Calculated properties

Task: estimate the rev-vdW-DF2 result for the band of the antisymmetric deformation of CH3 bonded to O (4 modes per cell) at the reacting site after the step O-Hf(OMe)3* + H2O → O-Hf(OH)(OMe)2* + MeOH (earlier: Hf(OMe)4 monomer binds at O-H and loses OMe as MeOH) on OH-terminated α-cristobalite SiO2(101) with 4.9 single Si-OH groups per nm² (1.6 nm² cell) (remark: not checked against measurements; the product may have lower forms).
Answer: infrared intensity (per cell, field normal to the surface) 6.6 km/mol